First-principles data

Fe5Co (space group P-3m1), (11-20) surface, 4.0 Å film
functional: vdW-DF2
density of states within about 0.2 eV of the Fermi level: 1.148 states/eV per atom
spin polarisation near the Fermi level: -38.69 %
largest spin moment on one atom: 2.536 μB

Ni9La2Si (space group #65), lanthanum-site gadolinium, 1 in every 6 substituted
functional: r2SCAN
remark: doubtful
substitution energy: -0.3 eV

Cd3Se2Te (space group #43), selenium-site sulfur (site 2 of 3), 1 in every 8 substituted
functional: PBEsol
substitution energy: -0.1 eV

PtRhCa6 (space group #38)
functional: r2SCAN
density of states within about 0.4 eV of the Fermi level: 0.563 states/eV per atom

Ga4BAs5 (space group I-4), neutral As vacancy (next to 4 Ga), 40-atom cell, from the pure elements
functional: rVV10
remark: doubtful: it includes the strain energy of another functional's geometry
formation energy: 2.1 eV

D03 TbMg3
functional: PBEsol+SOC
remark: doubtful
density of states within about 0.2 eV of the Fermi level: 2.233 states/eV per atom

(10-10)-oriented Sn2Pd6Si surface (space group #189), 18.0-Å-thick slab
functional: r2SCAN
density of states within about 0.2 eV of the Fermi level: 0.263 states/eV per atom

(100)-oriented InRh2La2 surface (space group #127), 11.4-Å-thick slab
functional: r2SCAN
work function: 2.4 eV